DFT results

| Crystal | Symmetry | Case | Method | Remark | Result |
|---|---|---|---|---|---|
| IrSi (iridium monosilicide) | Pnma | interstitial O diffusion, [100] direction, where diffusivity is lowest | r²SCAN+rVV10 + harmonic transition-state theory on rescaled r²SCAN geometries and vibrations | not checked against measurements; one hop wasn't confirmed by a DFT saddle, so a barrier may be higher; most of the impurity would be trapped at vacancies, so a measured diffusivity would be lower | log10 diffusivity (m²/s, T = 100 °C) -21.3; log10 diffusivity (m²/s, T = 400 °C) -14.6; log10 diffusivity (m²/s, T = 800 °C) -11.5; activation energy for diffusion from the Arrhenius slope at 400 °C 1.10 eV; log₁₀[D₀/(m² s⁻¹)] at 400 °C -6.4 |
| V_O with 2 N substituting for 2 adjacent O, near the amorphous Al<sub>2</sub>O<sub>3</sub>/amorphous In<sub>3</sub>GaZn<sub>2</sub>O<sub>8</sub> interface | - | within non-crystalline In<sub>3</sub>GaZn<sub>2</sub>O<sub>8</sub>, 0.4 Å from interface no. 1 | HISS | one site in one model; a lower structure may be missing; an unsure charge correction; not checked against measurements | reaction energy for passivation with N<sub>2</sub> and O<sub>2</sub> molecules as sources and sinks of atoms (negative if exothermic), E<sub>F</sub> at mid-gap of amorphous In<sub>3</sub>GaZn<sub>2</sub>O<sub>8</sub> 7.28 eV |
| gas-phase reaction SnH3(NH2) → SnH2 + NH3 | - | - | PBE0-D3(BJ) | not checked against measurements | reaction enthalpy at 298 K 68.1 kJ/mol; reaction entropy change at 298 K, 1 bar 132 J/(mol K) |
| the gas-phase dissociative electron attachment e⁻ + SiMe2(OH) → SiMe(OH) + CH3⁻ | - | - | B2GP-PLYP-D3(BJ)//ωB97X-D3(BJ) | not checked against measurements | thermochemical threshold at 0 K 2.27 eV |
| W-doped Cu(110) (one substitutional dopant, site 3.7 Å below the surface) | - | - | BEEF-vdW on rescaled rev-vdW-DF2 geometries | the same calculation in rev-vdW-DF2 missed its lab check on pure metals | substitution energy E<sub>sub</sub> (W on the Cu site, elemental solid reference states) 2.16 eV |
| TiI<sub>2</sub>* dissociation into TiI* and I* on the Si-terminated C49-TiSi<sub>2</sub>(021) surface (a < c < b) | - | - | rev-vdW-DF2 | this method missed its lab check | energy barrier for the surface reaction from the adsorbed initial state 0.41 eV |
| polar o-phase (Pca21) ZrO<sub>2</sub> (001) film with 6 layers of metal ions and vacuum on both sides | - | polar direction c, 27 Å² surface cell with 1 H⁺ attached to the negative face and 1 F⁻ to the positive face | HSE06 on r²SCAN+rVV10 geometries | not checked against measurements; sensitive to the arrangement of H | vacuum level of the positively polarized surface relative to the negatively polarized surface -0.19 eV |
| 3-atom Pt cluster on the unpassivated (001) surface of β-Mo<sub>2</sub>N-type tetragonal W<sub>2</sub>N | - | most stable 3D or vertical isomer | DFT-PBEsol | the surface is metastable, as it has a lower form | minimum intra-cluster Pt-Pt bond length 2.47 angstrom; d<sub>min</sub> to surface N 2.13 angstrom; Bader net charge on the supported cluster (positive = electron-deficient) -0.83 e; cluster net spin magnetic moment from Hirshfeld analysis 0.0 μB; adhesion energy relative to the free cluster frozen in its supported geometry (positive = bound) 8.28 eV |
| bare Ru(0001) | - | surface Ru atom (bonded to 9 Ru, and to O of the adsorbate; 0.1 Å above the adsorbate-free surface's top heavy atom) beside intact adsorbed HCOOH, coverage 0.99 per nm² | r²SCAN+rVV10 | at best metastable, as a reacted form is lower | smallest bonded Ru–Ru distance 2.61 angstrom; maximum Ru–Ru bond length 2.73 angstrom; bond length between surface Ru and adsorbate O 2.16 angstrom |
| cyclo[CH<sub>2</sub>CH<sub>2</sub>CHCHCH]* → CpH* + H* on Ir(211) | - | - | harmonic transition-state theory on r²SCAN+rVV10//rev-vdW-DF2 | the same calculation in rev-vdW-DF2 missed its lab check on barriers | log10 of the forward rate coefficient in s⁻¹ at 200 °C 12.5; log10 of the forward rate coefficient in s⁻¹ at 300 °C 12.4; log10 of the forward rate coefficient in s⁻¹ at 400 °C 12.4; log₁₀(k_−1/s⁻¹), reverse step, per site with θ = 1 for each reacting adsorbate, T = 300 °C 4.1 |
| OH-terminated 4H-SiC(0001) (one OH per surface Si) with 3.1 OH/nm² replaced by F | - | reaction OH(surface) + HF(g) → F(surface) + H2O(g), cell area 0.98 nm² | HSE06//r²SCAN+rVV10 | r2SCAN+rVV10 missed its lab check on metals; on the hexagonally stacked one of this polytype's two terraces; the starting surface has a lower form | average reaction energy from zero to this coverage -0.27 eV; mean ΔE<sub>rxn</sub> from 1.0 nm⁻² up to this coverage -0.30 eV |
| the gas-phase dissociative electron attachment e⁻ + RhH(PF3) → Rh(PF3) + H⁻ | - | - | B2GP-PLYP-D3(BJ)//ωB97X-D3(BJ) | not checked against measurements | thermochemical threshold at 0 K 2.21 eV |